Within PBEsol+DMFT at 600 K with a fixed double counting, orthorhombic Y₃Fe₂Si₃ (space group Cmcm) (double counting: fixed, kelvin: 600) is found to have a smaller of the magnetic-ion shares of the valence and conduction band edge states in DMFT, taken as 0 when no gap exists or a wide band sets it of 0.0 %.
Within rev-vdW-DF2, monoclinic GaAsTe (space group P2₁) is found to have a ρ of 5.36 g/cm³ and an energy above the convex hull of competing phases of 78 meV per atom.
Within r2SCAN+rVV10, orthorhombic Na(HF)₂F·H₂O (space group C222₁) (orbitals: F H Na O) is found to have a calculated ΔE (lowest direct gap − fundamental gap, free-standing 1L) of 0.02 eV, a monolayer ionization potential of 8.30 eV, a vacuum potential step across an isolated monolayer of 0.00 eV, a calculated bandgap difference ΔE_g (isolated layer minus bulk crystal) of 0.59 eV and a net magnetic moment per unit area of a freestanding monolayer of 0 μB per nm².
hexagonal Mo₂NiRuP₂ (space group P6̄2m) was studied in r2SCAN, where its ρ equals 8.90 g/cm³, its energy above the convex hull of competing phases equals 12 meV per atom, its E_coh equals 5.39 eV/atom and its D(E_F) equals 0.66 per eV per atom.
trigonal LiCaAu₂P₂ (space group P3̄m1) was studied in r2SCAN, where its shear modulus G equals 21 GPa and its modulus of elasticity in tension equals 56 GPa.
Within r2SCAN+U, tetragonal LCO (space group I4̄2d) is found to have a total magnetic moment per atom of 0.00 μB per atom.
cubic Laves phase HfW₂ was studied in r2SCAN, where its shear modulus G equals 102.7 GPa and its modulus of elasticity in tension equals 268 GPa.
monoclinic Cs₅Au₂Bi (space group C2/m) was studied in PBE, where its total magnetic moment per atom equals 0.00 μB per atom.
Within HSEsol, orthorhombic CsPd₂AuSe₄ (space group Cmmm) is found to have a calculated band gap of 1.28 eV.
Within r2SCAN, tetragonal BaSr₂SiO₅ (space group I4/mcm) is found to have a mean atomic volume of 14.9 A^3/atom.
cubic KNaMo₂O₆ (space group Fm3̄m) was studied in PBE, where its ρ equals 4.82 g/cm³, its energy above the convex hull of competing phases equals 35 meV per atom, its E_coh equals 5.35 eV/atom and its D(E_F) equals 0.22 per eV per atom.
Within r2SCAN, hexagonal VRu₃ (space group P6₃/mmc) is found to have a total magnetic moment per atom of 0.08 μB per atom.
tetragonal ThPtSi (space group I4₁md) was studied in r2SCAN, where its mean atomic volume equals 21.4 A^3/atom.
trigonal LaCuCdAs₂ (space group P3m1) was studied in HSE06, where its total magnetic moment per atom equals 0.00 μB per atom.
NbFeGe (space group P-62m) was studied in r2SCAN, where its mean atomic volume equals 14.7 A^3/atom.
Within a learned potential, in random cells that it relaxed and DFT didn't, monoclinic Pd₂GaSn (space group P2₁/m) (pair: Ga Sn) is found to have a MLIP ordering energy (MLIP-relaxed cells, no DFT relaxation) of 3 meV per atom.
Within HSE06, Li3TcO5 (space group P-1) is found to have a calculated E_g^dir of 2.92 eV.
Within HSEsol, orthorhombic BaSrCdP₂ (space group Cmc2₁) is found to have a total magnetic moment per atom of 0.00 μB per atom.
hexagonal SrGd₆Pd₃ (space group P6₃mc) was studied in r2SCAN, where its total magnetic moment per atom equals 4.80 μB per atom.
monoclinic NaPd₂AlO₆ (space group C2) was studied in r2SCAN+rVV10, where its mean atomic volume equals 12.4 A^3/atom.
monoclinic TlInF₂ (space group C2/c) was studied in r2SCAN+rVV10, where its total magnetic moment per atom equals 0.00 μB per atom.
Within HSEsol, NaLiTe (space group P-62m) is found to have a calculated band gap of 3.08 eV.
Within r2SCAN, monoclinic Fe₄RhPd₃ (space group C2/m) is found to have a total magnetic moment per atom of 1.84 μB per atom.
rhombohedral BPS₃ (space group R3) was studied in r2SCANh, where its enthalpy of formation equals -0.31 eV/atom.